Computed values

## Ba2AuTe2F2 in P-4m2, bromine dopant on a tellurium site (BrTe), 1 in 8
PET-MAD-S 1.6 (machine-learned potential) results
substitution energy: -2.02 eV

## YLuO3 in Cm, S substituting for O (site 7 of 9), 1 in 18
MACE-MPA-0 (machine-learned potential) results
substitution energy: 4.70 eV

## Y2Pt3AlGe4 in P-4m2, lead dopant on a germanium site (PbGe) (site 3 of 3), 1 in 16
PET-MAD-S 1.6 (machine-learned potential) results
substitution energy: 1.32 eV

## D024 TiPd3, barium dopant on a titanium site (BaTi) (site 2 of 2), 1 in 12
r²SCAN results
substitution energy: 1.91 eV

## ferric titanate (Fe2TiO5) in C2/c, tantalum dopant on a titanium site (TaTi), 1 in 4
r²SCAN+rVV10 results
substitution energy: 0.65 eV

## Ta2RuPt in I4/mmm, Mo substituting for Ru, 1 in 8
mBEEF results
remark: doubtful: it includes the strain energy of another functional's geometry
substitution energy: 1.24 eV

## ordered AlAs0.5Sb0.5 in R-3m, bismuth dopant on an antimony site (BiSb), 1 in 13
HSE06 results
substitution energy: 0.29 eV

## Zr5Sn3Si in P63/mcm, arsenic dopant on a silicon site (AsSi), 1 in 4
SevenNet-l3i5 (machine-learned potential) results
substitution energy: -0.60 eV

## ordered SnSi1.5Ge1.5C in C2, aluminum dopant on a tin site (AlSn), 1 in 6
r²SCAN results
substitution energy: -0.46 eV

## MoSi2-type Ti2Pd, tungsten dopant on a titanium site (WTi), 1 in 18
optB86b-vdW results
remark: doubtful: it includes the strain energy of another functional's geometry
substitution energy: 1.22 eV

## Cu3Au-type Pt3In, tungsten dopant on an indium site (WIn), 1 in 8
AM05 results
remark: doubtful: it includes the strain energy of another functional's geometry
substitution energy: -0.45 eV

## ordered Mg0.25Cd0.75S0.75Te0.25 in Cm, arsenic dopant on a tellurium site (AsTe) (next to 3 Cd and 1 Mg), 1 in 4
r²SCAN results
substitution energy: 1.45 eV

## Fr2KCdF6 in I4/m, sulfur dopant on a fluorine site (SF) (site 1 of 2), 1 in 18
r²SCAN results
substitution energy: 4.17 eV

## Zr2InN in P63/mmc, bismuth dopant on an indium site (BiIn), 1 in 8
LDA results
remark: doubtful: it includes the strain energy of another functional's geometry
substitution energy: 0.39 eV

## FePd2Ni7 in P2/m, copper dopant on a palladium site (CuPd), 1 in 6
MACE-MPA-0 (machine-learned potential) results
substitution energy: -0.07 eV

## shandite-type Ni3In2Se2, nitrogen dopant on a selenium site (NSe), 1 in 8
SG4 results
substitution energy: 1.69 eV

## CaSc2Zn9 in C2/m, aluminum dopant on a zinc site (AlZn) (site 2 of 3), 1 in 27
r²SCAN+SOC results
remark: doubtful: it includes the strain energy of another functional's geometry
substitution energy: 0.00 eV

## Hf2Ti3C4 in C2/m, silicon dopant on a carbon site (SiC) (next to 1 Hf and 5 Ti), 1 in 12
MACE-MPA-0 (machine-learned potential) results
substitution energy: 2.61 eV

## ordered W0.75Mo0.25SeTe in P-6m2, niobium dopant on a molybdenum site (NbMo), 1 in 4
r²SCAN results
remark: doubtful: it includes the strain energy of another functional's geometry
substitution energy: -0.98 eV

## MoCuAl4 in I4/mmm, cadmium dopant on an aluminum site (CdAl), 1 in 16
r²SCAN results
substitution energy: 0.89 eV

## V5As3 in C2/c, phosphorus dopant on an arsenic site (P_As) (next to 2 As and 8 V), 1 in 12
LDA results
remark: doubtful: it includes the strain energy of another functional's geometry
substitution energy: -1.28 eV

## TiIrCo2 in P4/mmm, Hf substituting for Ti, 1 in 8
HSE06 results
substitution energy: 0.20 eV

## Ca2Ir4ZnSi3 in P-4m2, arsenic dopant on a silicon site (AsSi) (4-fold site), 1 in 9
r²SCAN-L results
remark: doubtful: it includes the strain energy of another functional's geometry
substitution energy: 0.39 eV

## Rh2Al5 in P63/mmc, platinum dopant on a rhodium site (PtRh) (9-fold site), 1 in 8
GGA-PBEsol results
substitution energy: 0.09 eV